Computed values

At the RPBE level, Sc substituting for Al at the coincidence interface of Al3Sc(111) with N-terminated TiN(111) (one antisite atom per 0.87 nm², matched at 1:4 surface cells, rotated by 0°, TiN strained by -3.4% and -3.4%) (remark: the same calculation in r2SCAN missed its lab check; an idealized interface, with no sites tried inside the TiN; the conductor would break within itself first) shows a Rice-Wang change in the work of separation per antisite atom (negative if embrittling) (antisite atom on the Al3Sc fracture surface) of 1.10 eV.
At the RPBE level, Sc on the Al site at the Σ11 (113)[1$\bar{1}$0] symmetric tilt grain boundary in L1_2 Al$_3$Sc (one antisite atom per 1.11 nm²) (remark: not checked against measurements) shows a Rice-Wang change in the work of separation per antisite atom (negative if embrittling) (antisite atom at its most stable site on either fracture surface) of -0.34 eV.